Crystal	Case	Method	Remark	Result
CN_ad on the CoAl(110) facet terminated by both Al and Co and already bearing AlCl at a surface density of 6.6 nm⁻²	0.91 nm² cell	rev-vdW-DF2	an adsorbed state may be short-lived	closest C(ads)–Co(surf) contact 1.84 Å; closest C(ads)–Al(surf) contact 2.49 Å; C–N bond distance in the adsorbate 1.21 Å
SiH2CH3 adsorbed on Si-terminated CoSi2(111) precovered with 5.4 Co per nm²	1.12 nm² cell	rev-vdW-DF2	-	closest C(ads)–Co(surf) contact 2.30 Å; closest H(ads)–Co(surf) contact 1.62 Å; closest Si(ads)–Co(surf) contact 2.29 Å; nearest-neighbor distance from adsorbate Si to surface Si 2.77 Å; d_max(C-H) within the adsorbate 1.15 Å; C–Si bond distance in the adsorbate 1.91 Å